First-principles data

Compound	Case	Functional	Remark	Energy relative to the bulk rutile (P42/mnm) phase and free NH3 at 0 K [meV per cation]
a free-standing (001) film of 10 cation layers cut from rutile (P42/mnm) TiO2	2×2 cell, with 2 NH3 taken up on each face per 84 Å² cell	LDA on r²SCAN+rVV10 geometries	not checked against measurements; these methods wrongly put other TiO2 phases below rutile	265.5